ordered AlP₀.₅As₀.₂₅Sb₀.₂₅ (No. 38), neutral As_Sb, 48-atom cell, from the pure elements by HSE06 (remark: doubtful: it includes the strain energy of another functional's geometry) => E_form -1.06 eV
Al2 Cd1 O6 Sn1 (No. 146), neutral Cd_Al (site 1 of 2), 40-atom cell, from the pure elements by PBEsol => E_form 7.45 eV
ordered In₀.₆Al₀.₄P₀.₆Sb₀.₄ (No. 8), neutral Sb_Al (next to 4 P), 30-atom cell, from the pure elements by r²SCAN => E_form 1.78 eV
Cd5S2Te3 (Imm2), neutral Cd vacancy (next to 4 Te), 30-atom cell, from the pure elements by r2SCAN+SOC (remark: doubtful: it includes the strain energy of another functional's geometry) => E_form 2.68 eV